First-principles data

Q: What does DFT (r2SCAN) give for CdPd₂Zn (I4/mmm)?
A: The electrical resistivity of a square nanowire 8 nm wide at room temperature (r2SCAN) is 12.5 uOhm cm.

Q: What does DFT (r2SCAN) give for AlSiYb (I4₁md)?
A: The electrical resistivity of a square nanowire 8 nm wide at room temperature (r2SCAN) is 41.9 uOhm cm.

Task: estimate the DFT (r2SCAN) result for Cd₃Sc (P6₃/mmc).
Answer: electrical resistivity of a square nanowire 8 nm wide at room temperature (r2SCAN) 34.4 uOhm cm

Task: estimate the DFT (r2SCAN) result for LaPd2P2 (I4/mmm).
Answer: electrical resistivity of a square nanowire 8 nm wide at room temperature (r2SCAN) 34.9 uOhm cm

Task: estimate the DFT (r2SCAN) result for CuP₂Sc (P2₁/m).
Answer: electrical resistivity of a square nanowire 8 nm wide at room temperature (r2SCAN) 49.1 uOhm cm

Q: What does DFT (r2SCAN) give for KBa4Zn2Al3Bi (P-6m2)?
A: The electrical resistivity of a square nanowire 8 nm wide at room temperature (r2SCAN) is 49.3 uOhm cm.

Task: estimate the DFT (r2SCAN) result for LiYZn₄ (Cmmm).
Answer: electrical resistivity of a square nanowire 8 nm wide at room temperature (r2SCAN) 30.0 uOhm cm

Task: estimate the DFT (r2SCAN) result for Li2PtH3 (Immm).
Answer: electrical resistivity of a square nanowire 8 nm wide at room temperature (r2SCAN) 7.7 uOhm cm

Task: estimate the DFT (r2SCAN) result for Al₂Mg₂Rh₃ (I4/mmm).
Answer: electrical resistivity of a square nanowire 8 nm wide at room temperature (r2SCAN) 29.8 uOhm cm

Q: What does DFT (r2SCAN) give for BeLiPt₂ (P4/mmm)?
A: The electrical resistivity of a square nanowire 8 nm wide at room temperature (r2SCAN) is 13.6 uOhm cm.

Q: What does DFT (r2SCAN) give for ScRhH3 (Cmcm)?
A: The electrical resistivity of a square nanowire 8 nm wide at room temperature (r2SCAN) is 5.1 uOhm cm.

Task: estimate the DFT (r2SCAN) result for CaNi₂Zn₃ (P6/mmm).
Answer: electrical resistivity of a square nanowire 8 nm wide at room temperature (r2SCAN) 13.2 uOhm cm

Q: What does DFT (r2SCAN) give for TaTc₃WZr (P3m1)?
A: The electrical resistivity of a square nanowire 8 nm wide at room temperature (r2SCAN) is 18.3 uOhm cm.

Q: What does DFT (r2SCAN) give for hexagonal vanadium diboride?
A: The electrical resistivity of a square nanowire 8 nm wide at room temperature (r2SCAN) is 13.8 uOhm cm.

Task: estimate the DFT (r2SCAN) result for As₂Ga₂Y₃ (R-3m).
Answer: electrical resistivity of a square nanowire 8 nm wide at room temperature (r2SCAN) 68.2 uOhm cm

Q: What does DFT (r2SCAN) give for CaH₂Rh (P4/mmm)?
A: The electrical resistivity of a square nanowire 8 nm wide at room temperature (r2SCAN) is 5.6 uOhm cm.